DFT results

We ran GGA-PBE on InGa4P5 in Imm2 (+4.5% uniaxial strain along [100], other dimensions held) and found that its harmonic mean of the directional hole effective masses is 0.178 m_0, its E_strain is 17.16 meV atom⁻¹ and its axial stress under uniaxial loading (tensile positive) is 5.512 GPa. We ran optB88-vdW on WMoS2Se2 in P-6m2 and found that its harmonic mean of the directional hole effective masses is 0.758 m_0. When monoclinic HfO2 in P21/c (+2% uniaxial strain along [010]) is calculated with GGA-PBE (remark: doubtful), the harmonic mean of the directional hole effective masses is 2.678 m_0. When InAlP2 in R3m is calculated with r2SCAN+rVV10, the harmonic mean of the directional hole effective masses is 0.295 m_0. When Ba2ZrTiO6 in Pmm2 (under an applied pressure of 6 GPa) is calculated with GGA-PBE (remark: doubtful), the harmonic mean of the directional hole effective masses is 1.248 m_0. When GaLu3O6 in R3 is calculated with LDA (remark: doubtful), the harmonic mean of the directional hole effective masses is 1.222 m_0. We ran optB88-vdW on Al2AsPO8 in P222 (-2.4% biaxial strain parallel to (100), zero out-of-plane strain) (remark: doubtful) and found that its harmonic mean of the directional hole effective masses is 4.410 m_0. We ran BLYP on a free-standing 2D crystal of molybdenum disulphide (ε_biax = +2.4% in plane) and found that its harmonic mean of the directional hole effective masses is 1.604 m_0, its E_strain is 14.18 meV atom⁻¹ and its average in-plane stress (tensile positive) is 3.248 N/m.